Calculated properties

Within DFT-r2SCAN, an O atom (bonded to 2 In and 2 Zn; 3.87 Å from the defect) at interstitial H (charge +1; as a hydroxyl; nearest metals Ga at 2.3 Å, Zn at 2.5 Å, Zn at 2.7 Å, In at 2.8 Å and In at 3.5 Å) in amorphous InGaZnO4 (cooled at 270 K/ps) (remark: such values missed their lab check; a learned potential made the glass; includes a lasting rearrangement of the glass) is found to have a quadrupole coupling C_Q of ¹⁷O of -1.89 MHz and a field-gradient asymmetry η of 0.11.